| Formula | Case | Functional | Lowest Ti–O(carboxyl) Wiberg bond index | Highest WBI among the bonds from Ti to the ligand's carboxyl O atoms | Wiberg bond order between Ti and the oxo ligand | Smallest Ti–O(water) Wiberg bond index (WBI) | Maximum Ti–OH₂ Wiberg bond index |
|---|---|---|---|---|---|---|---|
| aqueous [TiO(C3H3O4)(H2O)3]⁺ ion | distorted octahedral, singlet, ligand bound by 2 carboxyl O, protonated at carboxyl O; ligand, in any protonation state: malonate | ωB97M-V/SMD//B3LYP-D4 with no outer waters | 0.16 | 0.58 | 2.04 | 0.35 | 0.38 |